loss of the cyclo-CCHCHCHCHCH ligand from Mo(cyclo-CCHCHCHCHCH)(CO)3* to the Mo(110) surface, leaving Mo(CO)3* / RPBE//rev-vdW-DF2 (remark: this method puts whole depositions too far uphill) / reaction energy (each species adsorbed separately) -0.20 eV
m-zirconium(IV) oxide, osmium dopant on a zirconium site (Os_Zr), μ_tot(q = +2) = 2 μB, μ_tot(q = +1) = 3 μB / DD-r2SCAN (remark: a lower electronic state was found; the carrier changes its orbital on the way; from an extrapolated curve; such barriers missed their lab check, and real ones can be far lower) / classical capture barrier from the configuration-coordinate curves (electron capture at charge +2) 2.00 eV
gas-phase reaction [BaMe2]2 → 2 BaMe2 / PBE0-D3(BJ) (remark: not checked against measurements) / dissociation enthalpy at 298 K 195.2 kJ/mol / reaction entropy at 298 K and 1 bar 219 J/(mol K)
F interstitial in amorphous In-Ga-O (In:Ga = 1:1), fluoride site at q = -1, bond lengths F–Ga 2.02 and 2.06 Å, F–In 2.40 Å, EF at the CBM, relative to ½F2 / HISS (remark: a learned potential made the glass; not checked against measurements; one site in one model) / formation energy (charge -1) -3.51 eV
amorphous phase of In-Ga-Zn-O with 1:3:2 cation stoichiometry, Ga atom (with a share of the trapped electrons; neighbours O at 1.83, 1.90 and 1.99 Å; nearest metal In at 2.57 Å; 2.92 Å from the defect) at interstitial H (charge -1; as a hydroxyl; nearest metals Zn at 2.4 Å, Zn at 2.5 Å, Zn at 2.8 Å, In at 2.9 Å and Ga at 2.9 Å) / r2SCAN ΔSCF (remark: not checked against measurements; a learned potential made the glass; metals trap two of the electrons, and in HSE06 such forms are almost never as stable as charge +1; without the cell's charged background, about 0.2 eV higher per unit of positive charge) / core-level Ga 2p binding-energy shift (relative to its element's mean in the defect-free film) -0.54 eV
the gas-phase dissociative ionization e⁻ + CI → C⁺ + I + 2 e⁻ / PBE0-D3(BJ)//ωB97X-D3(BJ) (remark: not checked against measurements) / thermochemical threshold energy at 0 K 14.38 eV
Ge(001)-2×1:H (otherwise fully H-covered) at −1.5% in-plane strain, reaction Cl* + H* → HCl(g) (recombinative desorption) with one atom from each of two neighbouring top atoms that aren't dimerised (GeH-Cl and GeH-H), slab model with a 2.48 nm² lateral cell / transition-state theory on RPBE//r2SCAN+rVV10 (remark: r2SCAN+rVV10 missed its lab check on barriers; a lower path may exist) / log10 of the rate constant of crossing the barrier in s⁻¹ (300 °C) -0.6 / log10 of the rate constant of crossing the barrier in s⁻¹ (400 °C) 1.4 / log10 of the rate constant of crossing the barrier in s⁻¹ (500 °C) 3.0
Pb3InZr5 (P63/mcm), crystal structure from r2SCAN / HSE06 hybrid DFT / ballistic conductance per area (across the (0001) plane) 0.393 ×10¹⁵ S/m² / ballistic conductance per area (across the (10-10) plane) 0.214 ×10¹⁵ S/m² / ballistic conductance per area (across the (11-20) plane) 0.217 ×10¹⁵ S/m² / ballistic conductance per area (across the (10-11) plane) 0.352 ×10¹⁵ S/m²
ScAl (Pm-3m) / RPBE + defect scattering theory (remark: not checked against measurements; may not be converged with the cell's size; it's magnetic in only some functionals) / residual resistivity per at.% of excess Sc (dilute limit, with Sc on Al's site as the compensating defect) 18.4 μΩ cm
solution-phase reaction HF + Si(OH)2(NHSiH3)2 → SiH3(NH2) + SiF(OH)2(NHSiH3) (solvent: water), undissociated solutes at 1 mol L⁻¹ in pure water, no explicit solvent molecules / PBE0-D3(BJ)/SMD//B3LYP-D4 (remark: checked against only a few measurements; the continuum hydrates HF too weakly) / Gibbs energy of reaction at 25 °C -67.1 kJ/mol
Ta3B2 (P4/mbm), (001) top surface, current along [100], single crystal with fully diffuse surfaces / r2SCAN + a Boltzmann size-effect model (remark: not checked against measurements; its bulk resistivity comes from a calculation that missed its lab check) / thin-film resistivity at 295 K (5 nm thick) 38.7 μΩ cm / thin-film resistivity at 295 K (10 nm thick) 25.3 μΩ cm / thin-film resistivity at 295 K (20 nm thick) 18.0 μΩ cm
N on O's site in amorphous In-Ga-Zn oxide (In:Ga:Zn = 1:1:4), at an O site originally bonded to Zn at 1.97 Å, Zn at 1.97 Å, In at 2.08 Å, In at 2.48 Å, Fermi level at the conduction band minimum, against ½N2 and ½O2 / HSE06 (relaxed in HSE06) (remark: a learned potential made the glass; not checked against measurements, and a related check on crystals missed; one site in one model) / formation energy (charge +1) 5.30 eV / formation energy (charge 0) 4.75 eV / formation energy (charge -1) 3.87 eV